Q: What does r2SCAN give for V₄S₇ (vanadium sulfide) in P3̄?
A: The 58.4 nm reflectivity calculated with time-dependent DFT is 27.7 %, the 30.4 nm reflectivity calculated with time-dependent DFT is 0.12 %, the TDDFT absorption depth at 58.4 nm is 9.4 nm and the TDDFT absorption depth at 30.4 nm is 77.9 nm.